Calculated properties

a pair of neutral Sc and Pd atoms in vacuum (lowest state identified, atoms colliding head-on, vs. initial relative kinetic energy) was studied in scalar-relativistic PBE0 (remark: not checked against measurements), where its closest-approach distance at 1 eV equals 1.685 Å, its closest-approach distance at 3 eV equals 1.608 Å, its closest-approach distance at 10 eV equals 1.456 Å, its closest-approach distance at 30 eV equals 1.266 Å, its closest-approach distance at 100 eV equals 1.023 Å and its closest-approach distance at 300 eV equals 0.806 Å.
an isolated pair of neutral Hf and Pb atoms (lowest electronic state found, head-on collision, by centre-of-mass energy) was studied in scalar-relativistic PBE0 (remark: not checked against measurements; lacks spin-orbit coupling, which matters here), where its closest-approach distance at 1 eV equals 2.126 Å, its closest-approach distance at 3 eV equals 2.023 Å, its closest-approach distance at 10 eV equals 1.824 Å, its closest-approach distance at 30 eV equals 1.581 Å and its closest-approach distance at 100 eV equals 1.286 Å.
a pair of neutral Zn and Au atoms in vacuum (lowest state identified, atoms colliding head-on, vs. initial relative kinetic energy) was studied in scalar-relativistic ωB97M-V (remark: not checked against measurements), where its closest-approach distance at 1000 eV equals 0.667 Å and its closest-approach distance at 3000 eV equals 0.4925 Å.
Within scalar-relativistic r2SCAN, an isolated pair of neutral Hg and Bi atoms (lowest electronic state found, head-on collision, by centre-of-mass energy) (remark: not checked against measurements) is found to have a closest-approach distance at 300 eV of 1.081 Å, a closest-approach distance at 1000 eV of 0.819 Å and a closest-approach distance at 3000 eV of 0.611 Å.
a pair of neutral Cl and Ar atoms in vacuum (lowest state identified, atoms colliding head-on, vs. initial relative kinetic energy) was studied in scalar-relativistic Hartree-Fock (remark: not checked against measurements), where its closest-approach distance at 1000 eV equals 0.4482 Å and its closest-approach distance at 3000 eV equals 0.2868 Å.
Within scalar-relativistic MP2, an isolated pair of neutral Br atoms (lowest electronic state found, head-on collision, by centre-of-mass energy) (remark: not checked against measurements) is found to have a closest-approach distance at 1 eV of 1.828 Å, a closest-approach distance at 3 eV of 1.746 Å, a closest-approach distance at 10 eV of 1.587 Å, a closest-approach distance at 30 eV of 1.378 Å, a closest-approach distance at 100 eV of 1.103 Å and a closest-approach distance at 300 eV of 0.844 Å.
Within scalar-relativistic r2SCAN, a pair of neutral Ge and La atoms in vacuum (lowest state identified, atoms colliding head-on, vs. initial relative kinetic energy) (remark: not checked against measurements; r2SCAN's free La atom has a configuration that isn't the lowest in CCSD(T)) is found to have a closest-approach distance at 1 eV of 1.960 Å, a closest-approach distance at 3 eV of 1.877 Å, a closest-approach distance at 10 eV of 1.698 Å, a closest-approach distance at 30 eV of 1.466 Å, a closest-approach distance at 100 eV of 1.172 Å and a closest-approach distance at 300 eV of 0.908 Å.
Within scalar-relativistic CCSD(T), an isolated pair of neutral B and Ga atoms (lowest electronic state found, head-on collision, by centre-of-mass energy) (remark: not checked against measurements) is found to have a closest-approach distance at 1 eV of 1.539 Å, a closest-approach distance at 3 eV of 1.435 Å, a closest-approach distance at 10 eV of 1.237 Å, a closest-approach distance at 30 eV of 0.990 Å, a closest-approach distance at 100 eV of 0.718 Å and a closest-approach distance at 300 eV of 0.523 Å.